DFT results

With DFT-r2SCAN, we obtain for YCaLiF6 [P3] a fraction of the positive contribution to thermal expansion canceled by modes with negative Grüneisen parameters at room temperature (r2SCAN) of 0.0 %.
Calculations on ditellurium chloride [Pnma] with r²SCAN+rVV10 yield a fraction of the positive contribution to thermal expansion canceled by modes with negative Grüneisen parameters at room temperature (r2SCAN) of 0.0 %.